DFT results

r²SCAN, quasi-harmonic to first order run on CoAl3O6 (R32) finished: mean linear thermal expansion coefficient at 300 K from r2SCAN = 5.2 ppm/°C, average linear thermal expansion coefficient from 300 to 1000 K calculated with r2SCAN = 7.2 ppm/°C, r2SCAN-calculated mean Grüneisen constant at 300 K = 1.27, r2SCAN thermal pressure coefficient at 300 K = 3.95 MPa/K
r²SCAN, quasi-harmonic to first order run on LuZn11 (Pm-3m) finished: mean linear thermal expansion coefficient at 300 K from r2SCAN = 17.8 ppm/°C, average linear thermal expansion coefficient from 300 to 1000 K calculated with r2SCAN = 18.4 ppm/°C, r2SCAN-calculated mean Grüneisen constant at 300 K = 1.88, r2SCAN thermal pressure coefficient at 300 K = 4.89 MPa/K
r²SCAN, quasi-harmonic to first order run on Sc7HfO4N4 (P4/mmm) finished: mean linear thermal expansion coefficient at 300 K from r2SCAN = 7.9 ppm/°C, average linear thermal expansion coefficient from 300 to 1000 K calculated with r2SCAN = 9.4 ppm/°C, r2SCAN-calculated mean Grüneisen constant at 300 K = 1.66, r2SCAN thermal pressure coefficient at 300 K = 4.89 MPa/K
r²SCAN, quasi-harmonic to first order run on TiGeO4 (Cmmm) finished: mean linear thermal expansion coefficient at 300 K from r2SCAN = 6.4 ppm/°C, average linear thermal expansion coefficient from 300 to 1000 K calculated with r2SCAN = 7.9 ppm/°C, r2SCAN-calculated mean Grüneisen constant at 300 K = 1.46, r2SCAN thermal pressure coefficient at 300 K = 4.34 MPa/K
r²SCAN, quasi-harmonic to first order run on W4Tc (I4/m) finished: mean linear thermal expansion coefficient at 300 K from r2SCAN = 4.9 ppm/°C, average linear thermal expansion coefficient from 300 to 1000 K calculated with r2SCAN = 5.1 ppm/°C, r2SCAN-calculated mean Grüneisen constant at 300 K = 1.80, r2SCAN thermal pressure coefficient at 300 K = 4.63 MPa/K
r²SCAN, quasi-harmonic to first order run on BeWN2 (R3m) finished: mean linear thermal expansion coefficient at 300 K from r2SCAN = 4.9 ppm/°C, average linear thermal expansion coefficient from 300 to 1000 K calculated with r2SCAN = 6.6 ppm/°C, r2SCAN-calculated mean Grüneisen constant at 300 K = 1.48, r2SCAN thermal pressure coefficient at 300 K = 4.35 MPa/K
r²SCAN, quasi-harmonic to first order run on Rh4SbTe3 (P63/mmc) finished: mean linear thermal expansion coefficient at 300 K from r2SCAN = 12.6 ppm/°C, average linear thermal expansion coefficient from 300 to 1000 K calculated with r2SCAN = 13.0 ppm/°C, r2SCAN-calculated mean Grüneisen constant at 300 K = 2.49, r2SCAN thermal pressure coefficient at 300 K = 5.12 MPa/K
r²SCAN, quasi-harmonic to first order run on ordered Ta0.5Nb0.5C (R-3m) finished: mean linear thermal expansion coefficient at 300 K from r2SCAN = 6.3 ppm/°C, average linear thermal expansion coefficient from 300 to 1000 K calculated with r2SCAN = 7.4 ppm/°C, r2SCAN-calculated mean Grüneisen constant at 300 K = 2.15, r2SCAN thermal pressure coefficient at 300 K = 5.98 MPa/K
r²SCAN, quasi-harmonic to first order run on Ruddlesden-Popper Ba2ZrO4 (I4/mmm) finished: mean linear thermal expansion coefficient at 300 K from r2SCAN = 9.9 ppm/°C, average linear thermal expansion coefficient from 300 to 1000 K calculated with r2SCAN = 10.8 ppm/°C, r2SCAN-calculated mean Grüneisen constant at 300 K = 1.62, r2SCAN thermal pressure coefficient at 300 K = 3.40 MPa/K, axial thermal expansivity along a at T = 300 K from r²SCAN = 9.0 ppm/°C, axial thermal expansivity along b at T = 300 K from r²SCAN = 9.0 ppm/°C
r²SCAN, quasi-harmonic to first order run on Ba2OsO3N (Cmcm) finished: mean linear thermal expansion coefficient at 300 K from r2SCAN = 9.6 ppm/°C, average linear thermal expansion coefficient from 300 to 1000 K calculated with r2SCAN = 10.7 ppm/°C, r2SCAN-calculated mean Grüneisen constant at 300 K = 1.57, r2SCAN thermal pressure coefficient at 300 K = 3.51 MPa/K
r²SCAN, quasi-harmonic to first order run on Ir2OsO6 (P42/mnm) finished: mean linear thermal expansion coefficient at 300 K from r2SCAN = 3.2 ppm/°C, average linear thermal expansion coefficient from 300 to 1000 K calculated with r2SCAN = 4.6 ppm/°C, r2SCAN-calculated mean Grüneisen constant at 300 K = 1.02, r2SCAN thermal pressure coefficient at 300 K = 2.78 MPa/K
r²SCAN, quasi-harmonic to first order run on Lu2Cr7N9 (R-3) finished: mean linear thermal expansion coefficient at 300 K from r2SCAN = 6.2 ppm/°C, average linear thermal expansion coefficient from 300 to 1000 K calculated with r2SCAN = 7.6 ppm/°C, r2SCAN-calculated mean Grüneisen constant at 300 K = 1.39, r2SCAN thermal pressure coefficient at 300 K = 4.37 MPa/K
r²SCAN, quasi-harmonic to first order run on scheelite-type calcium selenate finished: mean linear thermal expansion coefficient at 300 K from r2SCAN = 14.2 ppm/°C, average linear thermal expansion coefficient from 300 to 1000 K calculated with r2SCAN = 15.7 ppm/°C, r2SCAN-calculated mean Grüneisen constant at 300 K = 1.45, r2SCAN thermal pressure coefficient at 300 K = 3.53 MPa/K
r²SCAN, quasi-harmonic to first order run on Ti4NbAl (P21/m) finished: mean linear thermal expansion coefficient at 300 K from r2SCAN = 8.1 ppm/°C, average linear thermal expansion coefficient from 300 to 1000 K calculated with r2SCAN = 8.6 ppm/°C, r2SCAN-calculated mean Grüneisen constant at 300 K = 1.24, r2SCAN thermal pressure coefficient at 300 K = 2.85 MPa/K